Simulation summary

| Formula | Symmetry | Theory | Remark | Highest-frequency Γ mode without LO–TO splitting [1/cm] |
|---|---|---|---|---|
| Ti2Ta2NbRu5 | No. 123 | SevenNet-0 (machine-learned potential) | without LO-TO splitting | 234 |